Computed values

Crystal  System  Method  Nearest-neighbor distance from adsorbate Co to surface Co [Å]  Minimum adsorbate–surface Co–Si distance [Å]  Minimum adsorbate–surface N–Si distance [Å]  r_max(C–C), adsorbate-internal bonds [Å]  Longest carbon-nitrogen bond length in the adsorbate [Å]  Longest cobalt-nitrogen bond length in the adsorbate [Å]
Co(iPr-amd)2 adsorbed on Si-terminated CoSi2(111) precovered with 0.7 iPr-amd per nm²  1.49 nm² cell, iPr-amd: N,N'-diisopropylacetamidinate  rev-vdW-DF2  2.34  2.42  1.83  1.54  1.51  2.11